Simulation summary

crystal, method, differential O adsorption energy at the final coverage [eV], adsorption energy averaged over all adsorbed O atoms [eV]
chemisorbed oxygen on Ti(0001) dosed at 450 K with 12 L of O2, the mean of r²SCAN and BEEF-vdW, -5.50, -5.91
chemisorbed oxygen on Pt(111) dosed at 450 K with 1 L of O2, BEEF-vdW (VASP), -0.95, -0.95